DFT results

amorphous Ti58Nb23Bi14Si5 oxide / r2SCAN+rVV10 (remark: a learned potential made the glass) / harmonic heat capacity (500 K): 0.596 J/(g K) / harmonic heat capacity (600 K): 0.618 J/(g K)
a-As21Ge15Se15Te49 / r2SCAN+rVV10 (remark: a learned potential made the glass) / harmonic heat capacity (100 K): 0.188 J/(g K) / harmonic heat capacity (150 K): 0.215 J/(g K) / harmonic heat capacity (200 K): 0.228 J/(g K) / harmonic heat capacity (250 K): 0.234 J/(g K) / harmonic heat capacity (300 K): 0.238 J/(g K) / harmonic heat capacity (400 K): 0.242 J/(g K)
amorphous C51H49 at 2.213 g/cm³ / r2SCAN+rVV10 (remark: a learned potential made the glass; the glass is under strong stress) / harmonic heat capacity (100 K): 0.144 J/(g K) / harmonic heat capacity (150 K): 0.308 J/(g K) / harmonic heat capacity (200 K): 0.493 J/(g K) / harmonic heat capacity (250 K): 0.693 J/(g K) / harmonic heat capacity (300 K): 0.904 J/(g K) / harmonic heat capacity (400 K): 1.32 J/(g K)
a-Si0.68Y0.2Al0.12OxNy (N/(N+O) = 0.6) / r2SCAN+rVV10 (remark: a learned potential made the glass) / harmonic heat capacity (500 K): 0.794 J/(g K) / harmonic heat capacity (600 K): 0.843 J/(g K)
amorphous Ga30In10Te60 / r2SCAN+rVV10 (remark: a learned potential made the glass) / harmonic heat capacity (100 K): 0.178 J/(g K) / harmonic heat capacity (150 K): 0.203 J/(g K) / harmonic heat capacity (200 K): 0.213 J/(g K) / harmonic heat capacity (250 K): 0.219 J/(g K) / harmonic heat capacity (300 K): 0.222 J/(g K) / harmonic heat capacity (400 K): 0.225 J/(g K)
a-Ge32S25Se43 / r2SCAN+rVV10 (remark: a learned potential made the glass) / harmonic heat capacity (500 K): 0.370 J/(g K) / harmonic heat capacity (600 K): 0.374 J/(g K)
a-Zn0.47Sn0.37Ga0.16O1.45 / r2SCAN+rVV10 (remark: a learned potential made the glass) / harmonic heat capacity (500 K): 0.505 J/(g K) / harmonic heat capacity (600 K): 0.520 J/(g K)
a-As28Ge41Te31 / r2SCAN+rVV10 (remark: a learned potential made the glass) / harmonic heat capacity (100 K): 0.200 J/(g K) / harmonic heat capacity (150 K): 0.235 J/(g K) / harmonic heat capacity (200 K): 0.251 J/(g K) / harmonic heat capacity (250 K): 0.260 J/(g K) / harmonic heat capacity (300 K): 0.264 J/(g K) / harmonic heat capacity (400 K): 0.269 J/(g K)
a-Ge40S32Se28 / r2SCAN+rVV10 (remark: a learned potential made the glass) / harmonic heat capacity (500 K): 0.394 J/(g K) / harmonic heat capacity (600 K): 0.397 J/(g K)
a-Hf0.61Ta0.39O2.195 / r2SCAN+rVV10 (remark: a learned potential made the glass) / harmonic heat capacity (100 K): 0.119 J/(g K) / harmonic heat capacity (150 K): 0.175 J/(g K) / harmonic heat capacity (200 K): 0.219 J/(g K) / harmonic heat capacity (250 K): 0.252 J/(g K) / harmonic heat capacity (300 K): 0.277 J/(g K) / harmonic heat capacity (400 K): 0.310 J/(g K)
a-Al0.51Ta0.49O1.99 / r2SCAN+rVV10 (remark: a learned potential made the glass) / harmonic heat capacity (500 K): 0.475 J/(g K) / harmonic heat capacity (600 K): 0.497 J/(g K)
amorphous Ta84W16 oxide / r2SCAN+rVV10 (remark: a learned potential made the glass) / harmonic heat capacity (500 K): 0.351 J/(g K) / harmonic heat capacity (600 K): 0.364 J/(g K)
amorphous Zr77Y23 oxide / r2SCAN+rVV10 (remark: a learned potential made the glass) / harmonic heat capacity (100 K): 0.180 J/(g K) / harmonic heat capacity (150 K): 0.282 J/(g K) / harmonic heat capacity (200 K): 0.360 J/(g K) / harmonic heat capacity (250 K): 0.417 J/(g K) / harmonic heat capacity (300 K): 0.458 J/(g K) / harmonic heat capacity (400 K): 0.508 J/(g K)
a-As13Sb10Se24Te53 / r2SCAN+rVV10 (remark: a learned potential made the glass) / harmonic heat capacity (100 K): 0.185 J/(g K) / harmonic heat capacity (150 K): 0.207 J/(g K) / harmonic heat capacity (200 K): 0.216 J/(g K) / harmonic heat capacity (250 K): 0.221 J/(g K) / harmonic heat capacity (300 K): 0.223 J/(g K) / harmonic heat capacity (400 K): 0.226 J/(g K)
a-In18Sb6Se76 / r2SCAN+rVV10 (remark: a learned potential made the glass) / harmonic heat capacity (100 K): 0.212 J/(g K) / harmonic heat capacity (150 K): 0.245 J/(g K) / harmonic heat capacity (200 K): 0.260 J/(g K) / harmonic heat capacity (250 K): 0.268 J/(g K) / harmonic heat capacity (300 K): 0.273 J/(g K) / harmonic heat capacity (400 K): 0.277 J/(g K)
amorphous La50Hf20Y16Ta14 oxide / r2SCAN+rVV10 (remark: a learned potential made the glass) / harmonic heat capacity (100 K): 0.153 J/(g K) / harmonic heat capacity (150 K): 0.218 J/(g K) / harmonic heat capacity (200 K): 0.265 J/(g K) / harmonic heat capacity (250 K): 0.298 J/(g K) / harmonic heat capacity (300 K): 0.320 J/(g K) / harmonic heat capacity (400 K): 0.348 J/(g K)